Simulation summary

Formula	Symmetry	Method	Result
PtZn4	I4/m	r2SCAN meta-GGA	shear modulus 54 GPa; Young's modulus 144 GPa
LiTi2O3	P4/mmm	r2SCAN meta-GGA	energy of formation -2.7 eV/atom